Computed values

| formula | symmetry | system | method | remark | result |
|---|---|---|---|---|---|
| (010)-oriented ordered InP₀.₂As₀.₂Sb₀.₆ surface | Imm2 | 4.5 Å thick film | DFT (r2SCAN) | - | electron affinity χ 3.94 eV |
| (101̄0)-oriented Ti₂TaZn₆ surface | P6/mmm | 18.9 Å thick film | hybrid DFT (HSE06) | doubtful: it includes the strain energy of another functional's geometry | E_surf 1.68 J m⁻² |
| ordered Sc₅Sn₀.₅Si₀.₅Se₄ | P4/m | - | DFT (PBEsol) | - | ΔH_f -1.50 eV/atom |
| (100)-oriented ZrNbNO₃ surface | P2₁ | 10.0 Å thick film | hybrid DFT (HSE06) | - | calculated E_g^dir 3.909 eV |
| UFe4Sn2 | P42/mnm | - | DFT (r2SCAN) | doubtful | average DOS within approximately ±0.4 eV of the Fermi level 0.807 states/eV per atom; spin polarisation in the vicinity of the Fermi level -42.97 %; maximum atom-resolved spin moment 2.594 μB |
| TlF3 | Pnma | (010) surface, 10.6 Å film | HSEsol | - | electron affinity χ 7.73 eV |
| HfS₂ | R3̄m | - | HSE12 | - | calculated E_g^dir 3.155 eV |
| Cd2ZnS3 | P63mc | (10-10) surface, 3.5 Å film | DFT (PBEsol) | - | IP 5.69 eV |
| Sr3BeN2O | P4/mmm | (110) surface, 13.2 Å film | HISS | - | calculated E_g^dir 2.261 eV |
| LaNiSiN | P4/nmm | nitrogen-site oxygen, on 1 of 8 sublattice sites | SCAN+rVV10 | doubtful: it includes the strain energy of another functional's geometry | substitution energy -2.67 eV |
| Mg₃Y₃Zn₂Al | P31m | neutral vacant zinc site, periodic cell with 27 atoms | DFT (r2SCAN) | - | average displacement of first-nearest-neighbor atoms away from the defect site 0.019 Å; largest atomic shift in the host crystal 0.105 Å |
| In₃S₄ | Cmmm | - | DFT (LDA) | - | average DOS within approximately ±0.4 eV of the Fermi level 0.138 states/eV per atom |